1. amorphous indium gallium oxide with an atomic In:Ga ratio of 2:1, In atom (neighbours O at 2.06, 2.13, 2.13, 2.18, 2.22 and 2.30 Å; nearest metal In at 3.16 Å), quenched sample no. 7, free of defects: r2SCAN ΔSCF (remark: not checked against measurements; a learned potential made the glass) ΔE_B(In 3d) with respect to the pristine-film In average -0.28 eV
2. amorphous In-Zn oxide (In:Zn = 1:1), In atom (neighbours O at 2.13, 2.14, 2.15, 2.15, 2.27 and 2.51 Å; nearest metal In at 3.24 Å; 2.68 Å from the defect) at interstitial H (charge +1; as a hydroxyl; nearest metals In at 2.6 Å, In at 2.7 Å, In at 2.7 Å, In at 2.8 Å and In at 2.9 Å): LAK ΔSCF on r2SCAN geometries (remark: not checked against measurements; a learned potential made the glass; without the cell's charged background, about 0.2 eV higher per unit of positive charge) ΔE_B(In 3d) with respect to the pristine-film In average 0.49 eV
3. amorphous indium zinc oxide with an atomic In:Zn ratio of 1:3, In atom (with a share of the trapped electrons; neighbours O at 2.03, 2.15 and 2.17 Å; nearest metal Zn at 2.50 Å; 1.77 Å from the defect) at an O vacancy with one H 3.4 Å away (charge -1; as H on metal; the missing O was bonded to 4 Zn; the metals nearest to the vacant site are In at 1.8 Å, Zn at 1.9 Å, Zn at 1.9 Å, Zn at 2.7 Å and Zn at 3.1 Å): HSE06 ΔSCF on r2SCAN geometries (remark: not checked against measurements; a learned potential made the glass; it may ionize in a larger cell; metals trap two of the electrons, and in HSE06 such forms are almost never as stable as charge +1; without the cell's charged background, about 0.2 eV higher per unit of positive charge) ΔE_B(In 3d) with respect to the pristine-film In average -0.36 eV
4. amorphous indium zinc oxide with an atomic In:Zn ratio of 1:2, In atom (neighbours O at 2.12, 2.14, 2.15, 2.30 and 2.34 Å; nearest metal Zn at 3.18 Å), quenched sample no. 7, free of defects: HSE06 ΔSCF on r2SCAN geometries (remark: not checked against measurements; a learned potential made the glass) ΔE_B(In 3d) with respect to the pristine-film In average 0.55 eV
5. amorphous In-Ga oxide (In:Ga = 3:1), In atom (with a share of the trapped electrons; neighbours O at 2.05, 2.22, 2.23, 2.39 and 2.42 Å; nearest metal In at 2.95 Å; 4.48 Å from the defect) at interstitial H (charge -1; as a hydroxyl; nearest metals Ga at 2.3 Å, In at 2.7 Å, In at 2.8 Å, In at 2.9 Å and In at 3.1 Å): LAK ΔSCF on r2SCAN geometries (remark: not checked against measurements; a learned potential made the glass; metals trap two of the electrons, and in HSE06 such forms are almost never as stable as charge +1; includes a lasting rearrangement of the glass; without the cell's charged background, about 0.2 eV higher per unit of positive charge) ΔE_B(In 3d) with respect to the pristine-film In average -0.14 eV
6. am-InGaZnO₄, metal atom (of those within 4 Å) whose 1s level changes most at an O vacancy (charge +2): r2SCAN ΔSCF (remark: not checked against measurements; a learned potential made the glass; without the cell's charged background, about 0.2 eV higher per unit of positive charge; some sites include a lasting rearrangement of the glass) average In 3d binding energy shift of the 9 In atoms coordinated by 4 O, with respect to the In average in the defect-free film 0.52 eV, average In 3d binding energy shift of the 15 In atoms coordinated by 5 O, with respect to the In average in the defect-free film 0.34 eV, Zn 2p binding energy minus its mean value in the defect-free film (averaged over 36 Zn sites) 0.50 eV, lowest Zn 2p binding energy shift among 36 Zn sites with respect to the Zn average in the defect-free film -0.75 eV, E_b(Zn 2p, highest of 36 Zn sites) − E_b(Zn 2p, defect-free film mean) 1.21 eV, average Zn 2p binding energy shift of the 13 Zn atoms coordinated by 3 O, with respect to the Zn average in the defect-free film 0.78 eV
7. amorphous In-Zn oxide (In:Zn = 5:1), In atom (with a share of the trapped electrons; neighbours O at 2.09, 2.17, 2.17 and 2.17 Å; nearest metal In at 2.87 Å; 2.67 Å from the defect) at interstitial H (charge -1; as a hydroxyl; nearest metals Zn at 2.5 Å, Zn at 2.6 Å, In at 2.7 Å, In at 2.7 Å and In at 2.8 Å): HSE06 ΔSCF on r2SCAN geometries (remark: not checked against measurements; a learned potential made the glass; it may ionize in a larger cell; metals trap two of the electrons, and in HSE06 such forms are almost never as stable as charge +1; without the cell's charged background, about 0.2 eV higher per unit of positive charge) ΔE_B(In 3d) with respect to the pristine-film In average -0.45 eV
8. zinc-blende InP in F-43m, P on In's site next to interstitial H, charge +1, atom: In with 4 P at 2.54 to 2.65 Å, 4.1 Å from the defect: r2SCAN ΔSCF (remark: such values missed their lab check, which had only other elements; one k-point can split like atoms by about 0.3 eV) binding-energy shift of the In 3d photoemission peak from its position in the defect-free material 0.35 eV, initial-state term of ΔE_B(In 3d) (defective minus perfect crystal) 0.36 eV, final-state contribution to the In 3d core-level shift relative to the perfect crystal -0.01 eV
9. amorphous In-Ga-Zn oxide (In:Ga:Zn = 2:3:1), In atom (with a share of the trapped electrons; neighbours O at 2.10, 2.10 and 2.10 Å; nearest metal In at 2.83 Å; 2.84 Å from the defect) at interstitial H (charge -1; as a hydroxyl; nearest metals In at 2.6 Å, Ga at 2.6 Å, In at 2.7 Å, Ga at 2.8 Å and In at 2.8 Å): LAK ΔSCF on r2SCAN geometries (remark: not checked against measurements; a learned potential made the glass; metals trap two of the electrons, and in HSE06 such forms are almost never as stable as charge +1; includes a lasting rearrangement of the glass; without the cell's charged background, about 0.2 eV higher per unit of positive charge) ΔE_B(In 3d) with respect to the pristine-film In average -0.46 eV
10. amorphous In-Ga-Zn oxide (In:Ga:Zn = 3:1:2), metal atom (of those within 4 Å) whose 1s level changes most at interstitial H (charge +1): LAK ΔSCF on r2SCAN geometries (remark: not checked against measurements; a learned potential made the glass; without the cell's charged background, about 0.2 eV higher per unit of positive charge; some sites aren't minima in HSE06; some sites include a lasting rearrangement of the glass) lowest In 3d binding energy shift among 11 In sites with respect to the In average in the defect-free film -0.36 eV, E_b(In 3d, highest of 11 In sites) − E_b(In 3d, defect-free film mean) 0.61 eV, average In 3d binding energy shift of the 5 In atoms coordinated by 5 O, with respect to the In average in the defect-free film 0.18 eV
11. amorphous In-Ga oxide (In:Ga = 1:1), In atom (with a share of the trapped electrons; neighbours O at 2.09, 2.14 and 2.15 Å; nearest metal Ga at 2.60 Å; 1.66 Å from the defect) at an O vacancy with one H 2.1 Å away (charge -1; as H on metal; the missing O was bonded to 3 Ga; the metals nearest to the vacant site are Ga at 1.7 Å, In at 1.7 Å, Ga at 2.7 Å, Ga at 3.3 Å and Ga at 3.4 Å): LAK ΔSCF on r2SCAN geometries (remark: not checked against measurements; a learned potential made the glass; metals trap two of the electrons, and in HSE06 such forms are almost never as stable as charge +1; includes a lasting rearrangement of the glass; without the cell's charged background, about 0.2 eV higher per unit of positive charge) ΔE_B(In 3d) with respect to the pristine-film In average 0.19 eV
12. amorphous In-Ga-Zn oxide (In:Ga:Zn = 3:2:1), In atom (with a share of the trapped electrons; neighbours O at 2.16, 2.20, 2.24, 2.32 and 2.55 Å; nearest metal In at 2.94 Å; 1.67 Å from the defect) at an O vacancy with one H 2.4 Å away (charge -1; as H on metal; the missing O was bonded to 1 In, 1 Ga and 2 Zn; the metals nearest to the vacant site are In at 1.7 Å, In at 1.9 Å, Ga at 2.5 Å, In at 2.5 Å and In at 3.4 Å): r2SCAN ΔSCF (remark: not checked against measurements; a learned potential made the glass; it may ionize in a larger cell; metals trap two of the electrons, and in HSE06 such forms are almost never as stable as charge +1; without the cell's charged background, about 0.2 eV higher per unit of positive charge) ΔE_B(In 3d) with respect to the pristine-film In average -0.15 eV
13. amorphous phase of In-Ga-Zn-O with 1:1:2 cation stoichiometry, In atom (with a share of the trapped electrons; neighbours O at 2.17, 2.19, 2.25, 2.43 and 2.57 Å; nearest metal Zn at 2.69 Å; 1.89 Å from the defect) at an O vacancy (charge 0; the missing O was bonded to 2 In and 2 Zn; nearest metals Zn at 1.6 Å, In at 1.9 Å, In at 2.4 Å, Zn at 2.6 Å and Ga at 3.3 Å): r2SCAN ΔSCF (remark: not checked against measurements; a learned potential made the glass) ΔE_B(In 3d) with respect to the pristine-film In average -0.07 eV
14. amorphous phase of In-Ga-Zn-O with 1:3:2 cation stoichiometry, In atom (neighbours O at 2.07, 2.14, 2.14 and 2.21 Å; H at 1.84 Å; nearest metal Ga at 2.98 Å; 1.84 Å from the defect) at interstitial H (charge -1; as H on metal; nearest metals In at 1.8 Å, In at 2.3 Å, Ga at 2.4 Å, Ga at 2.7 Å and Ga at 3.1 Å): r2SCAN ΔSCF (remark: not checked against measurements; a learned potential made the glass; usually not the lowest form at this charge; includes a lasting rearrangement of the glass; without the cell's charged background, about 0.2 eV higher per unit of positive charge) ΔE_B(In 3d) with respect to the pristine-film In average -0.17 eV
15. amorphous phase of In-Ga-Zn-O with 2:1:3 cation stoichiometry, metal with a share of the trapped electrons at an O vacancy holding one H (charge -1; with two electrons trapped on metals): LAK ΔSCF on r2SCAN geometries (remark: not checked against measurements; a learned potential made the glass; without the cell's charged background, about 0.2 eV higher per unit of positive charge; most sites may ionize in a larger cell; some sites aren't minima in HSE06; some sites include a lasting rearrangement of the glass; most sites are probably less stable than at charge +1) In 3d binding energy minus its mean value in the defect-free film (averaged over 27 In sites) -0.42 eV, lowest In 3d binding energy shift among 27 In sites with respect to the In average in the defect-free film -1.15 eV, E_b(In 3d, highest of 27 In sites) − E_b(In 3d, defect-free film mean) 0.08 eV, average In 3d binding energy shift of the 4 In atoms coordinated by 3 O, with respect to the In average in the defect-free film -0.35 eV, average In 3d binding energy shift of the 16 In atoms coordinated by 4 O, with respect to the In average in the defect-free film -0.41 eV, average In 3d binding energy shift of the 4 In atoms coordinated by 5 O, with respect to the In average in the defect-free film -0.67 eV